{"compound": "ordered Si₀.₂₅Ge₀.₇₅", "space_group": "P4̄m2", "method": "PBE", "V/N [Å3/atom]": 23.1}